DFT results

| compound | system | functional | remark | areal density of contacts from the film's N to the electrode's Ru [per nm²] | shortest length of contacts from the film's N to the electrode's Ru [Å] | mean length of contacts from the film's N to the electrode's Ru [Å] | areal density of contacts from the film's O to the electrode's Ru [per nm²] | shortest length of contacts from the film's O to the electrode's Ru [Å] | mean length of contacts from the film's O to the electrode's Ru [Å] |
|---|---|---|---|---|---|---|---|---|---|
| RuAl(110)/FE-Hf<sub>0.5</sub>Zr<sub>0.5</sub>O<sub>2</sub>(001) (Pca2_1)/RuAl(110) junction at zero bias (short circuit) | 8 cation planes thick, ordered alloy, CsCl-type RuAl strained to fit the film, abrupt single-domain model, polarization counted from cubic fluorite, with 1/2 N added for each outermost cation at its top interface, polarized away from the top interface, at the interface that the polarization points away from | r2SCAN+rVV10 | not checked against measurements | 7.6 | 2.02 | 2.18 | 10.1 | 2.08 | 2.27 |